{"compound": "AgCuPbTe4Zn", "space_group": "I-4", "method": "r2SCAN", "remark": "without LO-TO splitting", "ω_max(Γ) [cm^-1]": 180}
{"compound": "VRh", "space_group": "Cmmm", "system": "+4.5% biaxial strain in the (100) plane, other dimensions held", "method": "HSE06", "remark": "without LO-TO splitting", "ω_max(Γ) [cm^-1]": 332}
{"compound": "Cd3SSe2TeZn", "space_group": "Cm", "system": "+3% [010] uniaxial strain", "method": "PET-OMat-S (machine-learned potential)", "lowest optical-branch frequency at the BZ center (negative for an imaginary mode) [cm^-1]": 33.44}
{"compound": "MgScTa intermetallic", "space_group": "P3m1", "method": "HSE12", "remark": "without LO-TO splitting", "ω_max(Γ) [cm^-1]": 270}
{"compound": "Ni2Cu2Al intermetallic", "space_group": "I4/mmm", "method": "EAM (force field)", "remark": "without LO-TO splitting", "ω_max(Γ) [cm^-1]": 281}
{"compound": "hafnium tungsten nitride HfWN", "space_group": "P31m", "method": "PBEsol", "remark": "without LO-TO splitting", "ω_max(Γ) [cm^-1]": 639}
{"compound": "CrC", "space_group": "Fm-3m", "method": "PBEsol", "remark": "without LO-TO splitting", "ω_max(Γ) [cm^-1]": 486}
{"compound": "Rb2InScS4", "space_group": "P2/m", "method": "PBEsol", "static dielectric constant κ": 14.9}
{"compound": "perovskite gadolinium scandate", "system": "-3% [001] uniaxial strain", "method": "PBEsol", "lowest optical-branch frequency at the BZ center (negative for an imaginary mode) [cm^-1]": 84.29}
{"compound": "Au3Zn intermetallic", "space_group": "P4/mmm", "method": "vdW-DF-cx", "incompressibility [GPa]": 155}
{"compound": "lithium hafnium iridium germanide LiHfIrGe", "space_group": "F-43m", "method": "LDA", "formation energy from the elements [eV atom⁻¹]": -0.81}
{"compound": "HgZnPb2Bi4", "space_group": "I-4", "method": "HSE12s", "density of states N(E) averaged over approximately EF ± 0.2 eV [states/eV per atom]": 0.134}
{"compound": "Cd3SeSnTe3", "space_group": "R3m", "method": "PET-OMAD-S (machine-learned potential)", "elastic modulus C44 [GPa]": 28.13, "ν_VRH": 0.314, "vL (polycrystal) [km s⁻¹]": 3.408, "speed of sound (shear waves, polycrystal) [km s⁻¹]": 1.773, "Debye temperature ΘD from the average sound velocity [K]": 197.9}
{"compound": "potassium sodium lithium phosphide KNaLiP", "space_group": "R3m", "method": "r2SCAN", "theoretical smallest valence-to-conduction band gap at the same k-point [eV]": 0.532}
{"compound": "palladium nickel fluoride PdNiF6", "space_group": "R-3", "system": "under +0.75% shear between [0001] and [11-20]", "method": "HSE06", "magnetic moment per atom [Bohr magnetons per atom]": 0.25, "expt.": "unstrained PdNiF6 (LiSbF6 type, R-3): saturation moment per atom 0.177 μB (4.2 K, magnetization vs 1/H)"}
{"compound": "Hf4Al3 intermetallic", "space_group": "P6/mmm", "method": "optB88-vdW", "volume [A^3/atom]": 19.1}
{"compound": "nickel gallium oxide NiGaO3", "space_group": "P6_3/mmc", "system": "+1% biaxial strain in (11-20), no Poisson relaxation", "method": "PBEsol", "average nearest-neighbor distance [angstrom]": 1.934, "minimum distance from O to its nearest neighbors [angstrom]": 1.818, "maximum distance from O to its first-shell neighbors [angstrom]": 2.046}
{"compound": "NiZnAl intermetallic", "space_group": "Pmmm", "method": "LDA", "volume [A^3/atom]": 14.1}
{"compound": "tin platinum selenide SnPtSe4", "space_group": "P2/m", "method": "LAK", "theoretical band gap [eV]": 0.00}
{"compound": "RbLiZnF6", "space_group": "P312", "system": "-1.5% uniaxial strain along [0001]", "method": "r2SCAN", "lowest optical-branch frequency at the BZ center (negative for an imaginary mode) [cm^-1]": 61.65}
{"compound": "CSiW2", "space_group": "Pmm2", "method": "PBEsol", "remark": "without LO-TO splitting", "ω_max(Γ) [cm^-1]": 651}
{"compound": "rock-salt SrO", "space_group": "Fm-3m", "method": "HSE06", "theoretical smallest valence-to-conduction band gap at the same k-point [eV]": 4.877, "expt.": "smallest direct gap 5.79 eV (NaCl structure, 2 K, at X)"}
{"compound": "CaAu3Si", "space_group": "I4mm", "method": "PET-OMat-S (machine-learned potential)", "volume [A^3/atom]": 20.8}
{"compound": "mercury hafnium chloride HgHfCl6", "space_group": "R-3", "method": "PET-OMat-S (machine-learned potential)", "incompressibility [GPa]": 16}